Calculated properties

zinc blende ZnO doped with Hf on 4.17% of cation sites, charge-compensated by cation vacancies on 4.17% of cation sites (0 GPa, Zn44Hf2O48 quasirandom supercell, single configuration) was studied in HSE06 on r2SCAN+rVV10 geometries (remark: this method missed its lab check), where its computed band gap (counting any defect levels) equals 2.15 eV.
Within HSE06 on r2SCAN+rVV10 geometries, HfO2 (polar orthorhombic Pca2₁) doped with Ba on 6.25% of the cation sublattice and charge-balanced by vacancies on 3.12% of O sites ((111) epitaxial film, 0% biaxial strain, alloy modeled by one Hf30Ba2O62 SQS, polarization reversal of 32 formula units along the lowest path found without constraints) is found to have a computed band gap (at the transition state) of 5.57 eV.
perovskite CaTiO3 with 1 Na for Ca and 1 Nb for Ti in 8 formula units (one quasi-random cell, stress-free, space group P1) was studied in r2SCAN+rVV10 (remark: not checked against measurements), where its computed band gap equals 2.82 eV.
Within HSE06 on r2SCAN+rVV10 geometries, α-PbO2-type TiO2 with 1 S for O in 16 formula units (stress-free, space group P1) (remark: not checked against measurements; the α-PbO2-type cell's phonons weren't tested) is found to have a computed band gap of 3.19 eV.
Within optB86b-vdW, a bilayer of WSiGeN4 (N-Si-N-W-N-Ge-N from the bottom) on WSi2N4 in AbBcBbA BaAcAaB stacking (site letters run upward, cations lowercase and anions uppercase, layers constrained to equal in-plane lattice constants) (remark: not checked against measurements) is found to have a computed band gap of 1.83 eV.
antipolar Pbca Hf0.5Zr0.5O2 co-doped with 3.12% La and 3.12% Gd on the cation sublattice and charge-compensated by 1.56% vacancies on the O sublattice (0 GPa, Hf15Zr15LaGdO63 quasirandom supercell, single configuration) was studied in DFT-PBEsol (remark: not checked against measurements; 4f levels left out), where its computed band gap (counting any defect levels) equals 3.69 eV.
Within HSE06 on r2SCAN+rVV10 geometries, an α-In2Se3-type monolayer of AlGaSe3 (Se-Al-Se-Ga-Se from the bottom) (relaxed from a polar start, fourfold metal below and sixfold above) (remark: not checked against measurements; another form is lower than the polar one) is found to have a computed band gap of 1.86 eV.
Within DFT-r2SCAN, a single NbOI2-type layer of TaOFCl placed with F at the top and Cl at the bottom (relaxed from a polar initial structure) (remark: not checked against measurements; it has no polar well) is found to have a computed band gap of 0.86 eV.